Simulation summary

With RPBE, we obtain for P GB diffusion, Σ5 (001) twist boundary in fcc Ir (remark: the same calculation in r2SCAN missed its lab check) an E_seg relative to the most stable bulk Ir site (negative = bound) of -1.45 eV.